Calculated properties

Crystal & Theory & Closest Mo(ads)–N(surf) contact [Å] & Minimum Mo(ads)-Mo(surf) bond distance [Å] & Closest N(ads)–Mo(surf) contact [Å] & Maximum Mo-N bond length within the adsorbate [Å] & Maximum C-N bond length within the adsorbate [Å] \\
\hline
Mo(N(CH3)2)2(NH) adsorbed on Mo/N-terminated β-Mo2N(001) & rev-vdW-DF2 & 1.98 & 2.53 & 2.16 & 2.15 & 1.48 \\